Computed values

| crystal | case | theory | remark | result |
|---|---|---|---|---|
| layered hexagonal (held flat) GaN with B on 2.08% of the cation sites | stress-free, one quasi-random Ga47BN48 cell | DFT (PBEsol) | the same calculation in HSE06 missed its lab check | computed E_gap (counting any defect levels) 1.51 eV |
| wurtzite AlN co-doped with Zn (16.7% of cation sites) and Ti (16.7% of cation sites) | stress-free, one quasi-random Al32Zn8Ti8N48 cell | HSE06 on r²SCAN+rVV10 geometries | this method missed its lab check | computed E_gap (counting any defect levels) 2.49 eV |
| antipolar orthorhombic (Pbca) ZrO₂ doped with 12.5 cat.% Te | stress-free, one quasi-random Zr28Te4O64 cell | HSE06 on r²SCAN+rVV10 geometries | not checked against measurements | computed E_gap (counting any defect levels) 3.98 eV |
| La,Ce-codoped polar orthorhombic (Pca2_1) ZrO₂ with La on 6.25% and Ce on 3.12% of the cation sites and compensating vacancies on 1.56% of the O sites | stress-free, one quasi-random Zr29La2CeO63 cell, uniform polarization reversal through the tetragonal structure | HSE06 on r²SCAN+rVV10 geometries | - | computed E_gap (at the transition state) 4.05 eV |
| perovskite (SrTiO₃)_4 containing 1 substitutional Zr at Ti positions | stress-free, space group P1 | DD-PBE0 on r²SCAN+rVV10 geometries | not checked against measurements; its symmetry isn't settled | computed E_gap 3.77 eV |
| wurtzite ZnO with Mg on 16.7% of the cation sites | (0001) film at -3% biaxial strain, one quasi-random Zn40Mg8O48 cell, lowest unconstrained path found for polarization reversal in 48 formula units | HSE06 on r²SCAN+rVV10 geometries | - | computed E_gap (at the transition state) 2.90 eV |
| wurtzite GaN with Zn on 16.7% of the cation sites and Si on 16.7% of the cation sites | (0001) film at -2% biaxial strain, one quasi-random Ga32Zn8Si8N48 cell | DFT (PBEsol) | the same calculation in HSE06 missed its lab check | computed E_gap (counting any defect levels) 1.30 eV |
| Ca-substituted wurtzite ZnO (4.17% cation-site substitution) | stress-free, one quasi-random Zn46Ca2O48 cell, lowest unconstrained path found for polarization reversal in 48 formula units | HSE06 on r²SCAN+rVV10 geometries | - | computed E_gap (at the transition state) 2.69 eV |
| 2D GeSe (monolayer, SnS prototype) | at +4% strain along the armchair axis with the other axis held, relaxed from a polar start | DFT-LDA | not checked against measurements | computed E_gap 0.94 eV |
| antipolar Pbca-Hf₀.₅Zr₀.₅O₂ with 6.25% of the host cations replaced by gadolinium and 1.56% of the oxygen sites left vacant to compensate | clamped to the polar phase's (111) plane at +2% biaxial strain, in its own lowest orientation, one quasi-random Hf15Zr15Gd2O63 cell | DFT (PBEsol) | not checked against measurements; 4f levels left out | computed E_gap (counting any defect levels) 3.64 eV |
| polar orthorhombic (Pca21) ZrO2 with Ca on 3.12% of the cation sites and compensating vacancies on 1.56% of the O sites | clamped to the polar phase's (111) plane at -3% biaxial strain, in its own lowest orientation, one quasi-random Zr31CaO63 cell | HSE06 on r²SCAN+rVV10 geometries | not checked against measurements | computed E_gap (counting any defect levels) 5.10 eV |
| HfO₂ (monoclinic, P21/c) | clamped to the polar phase's (001) plane at -2% biaxial strain, in its own lowest orientation | HSE06 on r²SCAN+rVV10 geometries | not checked against measurements | computed E_gap 5.79 eV |